Within r²SCAN+SOC, HfTi3C2As2 (P3m1) (remark: doubtful: it includes the strain energy of another functional's geometry) is found to have a formation energy from the elements of -1.0 eV per atom. monoclinic ZnSr2NP (#11) was studied in DFT-PBEsol, where its formation energy from the elements equals -0.9 eV per atom. monoclinic ReMo2WSe8 (#6) was studied in TM (remark: doubtful: it includes the strain energy of another functional's geometry), where its formation energy from the elements equals -0.5 eV per atom. Within DFT-r2SCAN, monoclinic Hf4Lu2C3N3 (#10) is found to have a formation energy from the elements of -1.6 eV per atom. Within SevenNet-0 (machine-learned potential), Cs2CuAgCrTe4 (Cm) is found to have a formation energy from the elements of -0.5 eV per atom. trigonal InCr2Cl6 (#162) was studied in SevenNet-0 (machine-learned potential), where its formation energy from the elements equals -1.2 eV per atom. tetragonal Al6AgNiCu4 (#139) was studied in DFT-r2SCAN, where its formation energy from the elements equals -0.2 eV per atom. monoclinic In4BNP4 (#8) was studied in PET-MAD-S 1.6 (machine-learned potential), where its formation energy from the elements equals -0.2 eV per atom. Within DFT-r2SCAN, rhombohedral Bi2PtSe (#166) is found to have a formation energy from the elements of -0.2 eV per atom. Within DFT-PBEsol, tetragonal SnRaLiNaSe4 (#82) is found to have a formation energy from the elements of -1.1 eV per atom. Within TM, RhPdNiAl (F-43m) (remark: doubtful: it includes the strain energy of another functional's geometry) is found to have a formation energy from the elements of -0.5 eV per atom. triclinic Sc3Y3SiSe3S2 (#1) was studied in DFT-r2SCAN, where its formation energy from the elements equals -1.9 eV per atom. monoclinic InCuPd4 (#12) was studied in PET-MAD-S 1.6 (machine-learned potential), where its formation energy from the elements equals -0.3 eV per atom. Within DFT-PBEsol, tetragonal ZnCuPt2 (#139) is found to have a formation energy from the elements of -0.4 eV per atom. monoclinic Sn3TiS2Se6 (#8) was studied in r²SCAN+rVV10+SOC (remark: doubtful: it includes the strain energy of another functional's geometry), where its formation energy from the elements equals -0.7 eV per atom. orthorhombic BiY2La2Sb (#74) was studied in optB88-vdW (remark: doubtful: it includes the strain energy of another functional's geometry), where its formation energy from the elements equals -0.8 eV per atom.